We ran RPBE on F impurity at the hcp Ru (10-12)[1-210] symmetric tilt GB (1.46 solute atoms/nm²) (remark: the same calculation in r2SCAN missed its lab check) and found that its energy change on moving the solute from its most stable bulk Ru site to the most stable segregation site (negative if bound) is -1.03 eV.